Simulation summary

compound & case & functional & ²⁷Al CQ [MHz] & integrated spin magnetization in the atom's Voronoi volume [electrons] \\
\hline
aluminum nitride & platinum substituting for aluminum, charge +1, spin 1, about C3v symmetry, nucleus: Al with 4 N at 1.88 to 1.94 Å, 3.22 Å from the atom with the most spin, mean of 3 alike & DD-PBE0 on HSE06 geometries & 3.91 & 0.004 \\